Task: estimate the r2SCAN+rVV10 with independent particles and G0W0's gap, at long wavelengths result for monoclinic InHfBr3F2 (space group Cm, no. 8).
Answer: long-wavelength birefringence in the independent-particle approximation 0.169 and index of refraction n(λ → ∞) at the independent-particle level 1.88

Q: What does r2SCAN with independent particles and HSE06's gap, at long wavelengths give for triclinic Ca3MgTiN4 (space group P-1, no. 2)?
A: The long-wavelength birefringence in the independent-particle approximation is 0.068 and the index of refraction n(λ → ∞) at the independent-particle level is 2.35.

Task: estimate the r2SCAN+rVV10 with independent particles and HSE06's gap, at long wavelengths result for cubic SnF3 (space group Fm-3m, no. 225).
Answer: long-wavelength birefringence in the independent-particle approximation 0.000 and index of refraction n(λ → ∞) at the independent-particle level 1.55

Q: What does r2SCAN with independent particles and HSE06's gap, at long wavelengths give for triclinic AgNbMoO6 (space group P-1, no. 2)?
A: The long-wavelength birefringence in the independent-particle approximation is 0.300 and the index of refraction n(λ → ∞) at the independent-particle level is 2.27.

Task: estimate the r2SCAN+rVV10 with independent particles and HSE06's gap, at long wavelengths result for TaI2Cl2 (space group Immm).
Answer: long-wavelength birefringence in the independent-particle approximation 0.234 and index of refraction n(λ → ∞) at the independent-particle level 2.39

Q: What does r2SCAN with independent particles and HSE06's gap, at long wavelengths give for orthorhombic Zn6Ge3Se5S7 (space group P2221, no. 17)?
A: The long-wavelength birefringence in the independent-particle approximation is 0.002 and the index of refraction n(λ → ∞) at the independent-particle level is 2.50.

Q: What does r2SCAN with independent particles and HSE06's gap, at long wavelengths give for rhombohedral Ba7Be2O6Te3 (space group R-3m, no. 166)?
A: The long-wavelength birefringence in the independent-particle approximation is 0.031 and the index of refraction n(λ → ∞) at the independent-particle level is 2.06.

Task: estimate the r2SCAN with independent particles and HSE06's gap, at long wavelengths result for tetragonal Ba3Hf2O7 (space group I4/mmm, no. 139).
Answer: long-wavelength birefringence in the independent-particle approximation 0.023 and index of refraction n(λ → ∞) at the independent-particle level 1.98

Task: estimate the r2SCAN+rVV10 with independent particles and HSE06's gap, at long wavelengths result for monoclinic Si2P4O3F2 (space group P21, no. 4).
Answer: long-wavelength birefringence in the independent-particle approximation 0.482 and index of refraction n(λ → ∞) at the independent-particle level 2.38

Q: What does r2SCAN with independent particles and HSE06's gap, at long wavelengths give for rhombohedral Hg6(B3O6)(BO3) (space group R3, no. 146)?
A: The long-wavelength birefringence in the independent-particle approximation is 0.144 and the index of refraction n(λ → ∞) at the independent-particle level is 2.06.

Task: estimate the r2SCAN+rVV10 with independent particles and HSE06's gap, at long wavelengths result for GaSbO4 (space group Cmmm).
Answer: long-wavelength birefringence in the independent-particle approximation 0.091 and index of refraction n(λ → ∞) at the independent-particle level 1.94

Q: What does r2SCAN+rVV10 with independent particles and HSE06's gap, at long wavelengths give for tetragonal cesium tin iodide?
A: The long-wavelength birefringence in the independent-particle approximation is 0.244 and the index of refraction n(λ → ∞) at the independent-particle level is 2.67.

Task: estimate the r2SCAN with independent particles and HSE06's gap, at long wavelengths result for tetragonal InNbO3 (space group I41md, no. 109).
Answer: long-wavelength birefringence in the independent-particle approximation 0.280 and index of refraction n(λ → ∞) at the independent-particle level 3.11

In experiments on La2O2S (P-3m1), the refractive index is 2.2 (hexagonal, single crystal).
Q: What does r2SCAN with independent particles and G0W0's gap, at long wavelengths give for hexagonal lanthanum oxysulfide?
A: The long-wavelength birefringence in the independent-particle approximation is 0.014 and the index of refraction n(λ → ∞) at the independent-particle level is 2.07.

Q: What does r2SCAN+rVV10 with independent particles and HSE06's gap, at long wavelengths give for monoclinic SbAsP2 (space group Cm, no. 8)?
A: The long-wavelength birefringence in the independent-particle approximation is 0.312 and the index of refraction n(λ → ∞) at the independent-particle level is 4.12.

Task: estimate the r2SCAN+rVV10 with independent particles and HSE06's gap, at long wavelengths result for orthorhombic rubidium tin trichloride (space group Cmcm, no. 63).
Answer: long-wavelength birefringence in the independent-particle approximation 0.127 and index of refraction n(λ → ∞) at the independent-particle level 1.98

Q: What does r2SCAN with independent particles and HSE06's gap, at long wavelengths give for pyrochlore cadmium pyroniobate?
A: The long-wavelength birefringence in the independent-particle approximation is 0.000 and the index of refraction n(λ → ∞) at the independent-particle level is 2.28.

Task: estimate the r2SCAN+rVV10 with independent particles and HSE06's gap, at long wavelengths result for Sn3O4 (space group P21/c).
Answer: long-wavelength birefringence in the independent-particle approximation 0.115 and index of refraction n(λ → ∞) at the independent-particle level 2.34

Q: What does r2SCAN+rVV10 with independent particles and G0W0's gap, at long wavelengths give for rhombohedral NaAsTe2 (space group R-3m, no. 166)?
A: The long-wavelength birefringence in the independent-particle approximation is 0.885 and the index of refraction n(λ → ∞) at the independent-particle level is 4.23.

When As2O3 (P21/c) is measured, the size of the birefringence is 0.14 (claudetite, greatest minus least index) and the refractive index is 1.92 (claudetite).
Task: estimate the r2SCAN with independent particles and G0W0's gap, at long wavelengths result for claudetite II (arsenic trioxide).
Answer: long-wavelength birefringence in the independent-particle approximation 0.054 and index of refraction n(λ → ∞) at the independent-particle level 1.83

Q: What does r2SCAN with independent particles and G0W0's gap, at long wavelengths give for rhombohedral Ba2TiSnO6 (space group R-3m, no. 166)?
A: The long-wavelength birefringence in the independent-particle approximation is 0.006 and the index of refraction n(λ → ∞) at the independent-particle level is 2.09.

Q: What does r2SCAN with independent particles and r2SCAN's gap, at long wavelengths give for tetragonal SrCaSi (space group P4/nmm, no. 129)?
A: The long-wavelength birefringence in the independent-particle approximation is 0.049 and the index of refraction n(λ → ∞) at the independent-particle level is 3.31.

Task: estimate the r2SCAN with independent particles and HSE06's gap, at long wavelengths result for monoclinic K2ZrSe3 (space group C2/m, no. 12).
Answer: long-wavelength birefringence in the independent-particle approximation 0.156 and index of refraction n(λ → ∞) at the independent-particle level 2.09

Q: What does r2SCAN+rVV10 with independent particles and r2SCAN+rVV10's gap, at long wavelengths give for orthorhombic Cd2ZnTe3 (space group Imm2, no. 44)?
A: The long-wavelength birefringence in the independent-particle approximation is 0.013 and the index of refraction n(λ → ∞) at the independent-particle level is 2.81.